Computed values

Compound, Theory, Remark, Result, observed
RhGe on GaN(0001), DFT (r2SCAN), -, areal energy density of the interface 1.54 J m⁻², -
LaZn5(0001) (P6/mmm) deposited on La4Ti3O12(0001) (R-3), r²SCAN+rVV10, this method failed a lab check: work of separation, work of separation 1.51 J m⁻², -
largely disordered PbTi on amorphous ZrO2 with 7 O/nm² between them, r²SCAN with HSE06 band edges, a learned potential made the glass; doubtful, Schottky barrier height for holes 3.815 eV, -
Ta(100) (Im-3m) deposited on NbN(100) (Fm-3m), r²SCAN+rVV10, -, work of separation 2.90 J m⁻²; shortest interfacial contact distance 2.20 Å; contact potential difference 0.66 eV, -
HfW2 contact to H-terminated diamond(100), DFT (r2SCAN), -, areal energy density of the interface 3.02 J m⁻², -
Fe2CuGe2 contact to 3C-SiC(100), r²SCAN with HSE06 band edges, this method failed its lab check, Schottky barrier height for electrons 0.48 eV; Schottky barrier height for holes 1.75 eV, -
crystalline Re3Os/a-HfSiO4 interface, DFT (r2SCAN), a learned potential made the glass; this method failed its lab check, metal gate effective work function 4.781 eV, -
"crystalline MoWN2/a-HfO2 interface, with 7 interfacial O atoms per nm²", DFT (r2SCAN), a learned potential made the glass; this method failed its lab check, metal gate effective work function 5.464 eV, -
W(111) (Pm-3n) deposited on Er(0001) (P63/mmc), r²SCAN+rVV10, -, work of separation 4.26 J m⁻²; shortest interfacial contact distance 2.94 Å; contact potential difference 1.10 eV, -
AlGaAs2(100) (P-4m2) [zincblende (110)]/SiSe2(010) (Ibam) heterointerface, r²SCAN+rVV10 with HSE06 band edges, -, valence band offset of AlGaAs2 with respect to SiSe2 0.87 eV; conduction band offset of AlGaAs2 with respect to SiSe2 -0.04 eV, -
BaCu2O2(100) (I41/amd)/ZnSnF6(01-12) (R-3) heterointerface, r²SCAN+rVV10 with HSE06 band edges, -, valence band offset of BaCu2O2 with respect to ZnSnF6 5.40 eV; conduction band offset of BaCu2O2 with respect to ZnSnF6 1.66 eV, -
MoRh3 on O-terminated diamond(111), DFT (r2SCAN), -, areal energy density of the interface -2.02 J m⁻², -
MgF2(100) (P42/mnm) deposited on CaSc2O4(001) (Pnma), r²SCAN+rVV10, -, work of separation 1.82 J m⁻²; shortest interfacial contact distance 2.15 Å; dipole potential step across the interface 1.21 eV, -
Cu(111) on PbF2(111) (fluorite structure), r²SCAN+rVV10, -, interfacial separation 2.15 Å, -
ZrO2(001) (P42/nmc) deposited on Sr3Sn2O7(100) (Cmcm), r²SCAN+rVV10, -, work of separation 1.09 J m⁻²; shortest interfacial contact distance 2.05 Å; dipole potential step across the interface 2.62 eV, -
"BaTiO3/YInO3, strained to SrTiO3 (001)", a dielectric-dependent hybrid + SOC, -, valence band offset of BaTiO3 with respect to YInO3 -0.073 eV; theoretical energy gap of BaTiO3 3.203 eV; theoretical energy gap of YInO3 4.898 eV, -
CaHCl(001) (P4/nmm) deposited on Sr2B2O5(001) (P21/c), r²SCAN+rVV10, -, work of separation 0.26 J m⁻²; shortest interfacial contact distance 3.07 Å; dipole potential step across the interface 0.24 eV, -
GaN channel with an a-MgSiO3 dielectric, r²SCAN with hybrid band edges, a learned potential made the glass; this method failed a lab check: barrier for electrons, conduction band offset of MgSiO3 with respect to GaN 2.912 eV, -
PtGa2 contact to Si(111), DFT (r2SCAN), -, areal energy density of the interface 0.65 J m⁻², -
"largely disordered Al3Pb/a-HfO2 interface, with 7 interfacial O atoms per nm²", DFT (r2SCAN), a learned potential made the glass, separated-electrode WF 4.467 eV, -
TiAlN2(001) (P4/mmm) [rock salt (100)] deposited on InF3(01-12) (R-3c), r²SCAN+rVV10, -, shortest interfacial contact distance 1.74 Å; dipole potential step across the interface -1.50 eV, -
IrO2(110) (P42/mnm) deposited on SrNiF6(11-20) (R-3m), r²SCAN+rVV10, -, shortest interfacial contact distance 2.01 Å; dipole potential step across the interface -1.52 eV, -
TiSe2(0001) (P-3m1) deposited on In6WO12(0001) (R-3), r²SCAN+rVV10, this method failed a lab check: work of separation, work of separation 0.40 J m⁻², -
ZrSe3(001) (P21/m)/Al2O3(100) (C2/m) heterointerface, r²SCAN+rVV10 with HSE06 band edges, -, valence band offset of ZrSe3 with respect to Al2O3 1.95 eV; conduction band offset of ZrSe3 with respect to Al2O3 -3.74 eV, -
Cu(001) on W2B(101) (CuAl2 structure), r²SCAN+rVV10, -, work of separation 3.95 J m⁻²; work of adhesion (limited to the metal's work of cohesion) 3.95 J m⁻²; Young's contact angle 17 degrees; interfacial separation 1.70 Å, -
RhSi(100) (P213) deposited on ZrSiO4(110) (I41/amd), r²SCAN+rVV10, -, shortest interfacial contact distance 1.75 Å; dipole potential step across the interface 0.27 eV, -
WN contact to 4H-SiC(000-1), r²SCAN with HSE06 band edges, this method failed its lab check, Schottky barrier height for electrons 1.22 eV; Schottky barrier height for holes 1.92 eV, "WN on SiC (4H): Schottky barrier for electrons = 0.91 eV (n-type, before anneal)"
Bi2Te3/SnS heterobilayer, r²SCAN+rVV10, "unreliable, as it has next to no gap", Eb 17.87 meV/Å²; interlayer spacing 3.396 Å; interlayer dipole step 0.114 eV, -
ZrSi2 contact to c-BN(110), DFT (r2SCAN), -, areal energy density of the interface 2.61 J m⁻², -
AlAs(110) (F-43m)/Si(110) (Fd-3m) heterointerface, r²SCAN+rVV10, this method missed its lab check, conduction band offset of AlAs with respect to Si 0.35 eV, -
I4/mmm Pt2Si(100) on I4/mmm SnF4(001), r²SCAN+rVV10, this method failed a lab check: work of separation, work of separation 0.32 J m⁻², -
"Al2O3(0001) (R-3c) deposited on Pt(111) (Fm-3m), which rearranged", r²SCAN+rVV10, an idealized interface; this method failed its lab check, ion-clamped inverse interfacial capacitance Ci⁻¹ -1.6 m²/F; interface contribution to EOT (frozen ions) -0.6 Å, -